We ran r2SCAN on BaZn2Ga2 (P4/nmm) and found that its Im ε_inter at ħω = 0.5 eV is 30, its Im ε_inter at ħω = 0.75 eV is 21, its Im ε_inter at ħω = 1 eV is 23, its Im ε_inter at ħω = 1.25 eV is 26, its Im ε_inter at ħω = 1.5 eV is 19 and its Im ε_inter at ħω = 2 eV is 15.
When La5Sn3O (P63/mcm) is calculated with r2SCAN, the Im ε_inter at ħω = 3 eV is 11 and the Im ε_inter at ħω = 5 eV is 9.0.